Calculated properties

CoPt2NiAl4 (Pm, monoclinic) by MACE-MPA-0 (machine-learned potential) -> formation energy per atom -0.8 eV per atom
In6As5Sb (Pm, monoclinic) by PET-MAD-S 1.6 (machine-learned potential) -> formation energy per atom -0.3 eV per atom